According to DFT-HSE06, Al_Ti^{0} (next to 6 Al, 1 Pt and 7 Ru) in rhombohedral Ti2Ru4PtAl3 (R3m, No. 160) (30-atom cell) has a density of states within about 0.4 eV of the Fermi energy of 0.240 states/eV per atom.
At the EAM (force field) level, hexagonal TaNiCu (P-6m2, No. 187) shows a min. optical phonon freq. at Γ (imag. as negative) of 10.26 1/cm.